According to hybrid DFT (HSE06), tetragonal Ba$_3$CdN$_2$O [P4/mmm] has a wavenumber of the lowest-lying optical phonon at the Brillouin zone centre (negative if imaginary) of 31.09 cm-1.